First-principles data

1. As₉Se₂S₄ in #2: vdW-DF-C09 (remark: doubtful: it includes the strain energy of another functional's geometry) ΔH_mix relative to As₃Se₂ (R3̄m) and As₃S₂ (R3̄m) 5.321 meV/atom